Computed values

Se4 Sn4 Te1 (space group I4/m, no. 87)
functional: r²SCAN+rVV10
heat of formation: -0.36 eV atom⁻¹

Ca2 Co1 Ir1 O6 (space group P-1, no. 2)
functional: r²SCAN+U
shortest Ir–O distance: 1.92 Å
shortest Co–O distance: 2.05 Å
shortest Ca–O distance: 2.29 Å

Ca1 O1 Sn1 Sr2 (space group P4/mmm, no. 123)
functional: r²SCAN+rVV10
mean Bader charge on strontium atoms: 1.33 e
mean Bader charge on calcium atoms: 1.37 e
mean Bader charge on tin atoms: -2.47 e
mean Bader charge on oxygen atoms: -1.56 e

Ho2RhGe2 (space group C2/m)
functional: r²SCAN
mean atoms-in-molecules (AIM) basin volume for Ho: 16.7 Å³
mean atoms-in-molecules (AIM) basin volume for Rh: 22.0 Å³
mean atoms-in-molecules (AIM) basin volume for Ge: 22.7 Å³

Rh5 Zr3 (space group Cmmm, no. 65)
functional: r²SCAN
ρλ product along the least favorable axis: 24.1 ×10⁻¹⁶ Ω m²

Bi2 Na1 O4 Rb1 (space group C2, no. 5)
functional: HSE
calculated bandgap energy: 3.09 eV

Au3 Co1 Zn4 (space group P4/mmm, no. 123)
functional: r²SCAN
mean Bader charge on cobalt atoms: -0.03 e
mean Bader charge on gold atoms: -0.62 e
mean Bader charge on zinc atoms: 0.48 e

Zr3Pt2AuAl3 (space group P-62m)
functional: r²SCAN
ρλ product along the least favorable axis: 47.2 ×10⁻¹⁶ Ω m²